DFT results

r²SCAN predicts that Ca₂Zn₂In [C2/m] has a reflectance at 450 nm of 54 %, a reflectance at 550 nm of 61 %, a reflectance at 633 nm of 63 % and a reflectance at 650 nm of 63 %.

r²SCAN gives CaCu₄Ge₂ [R3̄m] a product of resistivity and electron mean free path along the least favourable axis of 58.6 ×10⁻¹⁶ Ω m².

r²SCAN predicts that NaPbAs [P6₃mc] has a r2SCAN band gap without spin-orbit coupling of 0.21 eV.

r²SCAN+rVV10 shifted to the HSE06 gap predicts that VCl5 [P-1] has a theoretical absorption edge offset above Eg of 0.12 eV, a direct absorption onset at α = 10 μm⁻¹ of 2.25 eV, an α_dir(589 nm) of 0.00 per μm and a photovoltaic efficiency limit of a 0.5 μm film from direct optical transitions of 18.8 %.

r²SCAN predicts that FePd6Au2 [C2/m] has a magnitude of the spin contribution to the iron magnetic moment in the presence of SOC of 3.60 Bohr magnetons, a magnitude of the spin contribution to the palladium magnetic moment in the presence of SOC of 0.23 Bohr magnetons and a total spin moment (SOC included) of 4.95 μB per formula unit.

r²SCAN predicts that ZrAl₄C₄ [P3̄m1] has an incompressibility of 185 GPa.

r²SCAN gives Hf₂Pd₉Ga [P4/mmm] a volume-normalized absorption cross section of a small nanosphere in water (400–700 nm) of 8.8 μm²/μm³ and a volume-normalized absorption cross section of a small nanosphere in water (700–1350 nm) of 2.6 μm²/μm³.

r²SCAN+rVV10 predicts that Rb₃K₂AuBi₂ [R3̄m] has a hole effective mass mh* in the (001) plane of 3.0 m_e and a mh* (∥ c) of 0.97 m_e.